Formula; System; Theory; Remark; Result
otherwise H-terminated Si(110); reaction Sb(CH3)3(g) → Sb(CH3)2* + CH3* (dissociative adsorption) at two bonded surface atoms (bare Si and bare Si), 1.25 nm² slab cell; rev-vdW-DF2//r²SCAN+rVV10; not checked against measurements; "adsorption energy before reaction (negative if bound) -1.15 eV; energy of reaction, from isolated reactants to product -2.44 eV"
a-SiO2 surface, OH coverage 4.1 nm⁻²; "etch step (*O)SiF3 + HF(g) → *OH + SiF4(g) (HF breaking the last Si-O back bond, with a neighbouring group of the surface as the proton's relay; once the site has reacted with 1 HF), initial bond lengths at one Si site: Si–F 1.56, 1.57, 1.57 Å, Si–O 1.59 Å, cell area 1.45 nm²"; ωB97M-V//r²SCAN+rVV10 with a CCSD(T) cluster correction; "not checked against measurements; one patch of a glass that a learned potential made; one site of one small amorphous model; the surface is metastable, as it has a lower form"; "adsorption energy before reaction (negative if bound) -0.66 eV; reaction energy ΔE = E(separated products) − E(separated reactants) 0.03 eV; E(adsorbed products) − E(separated reactants) -0.29 eV"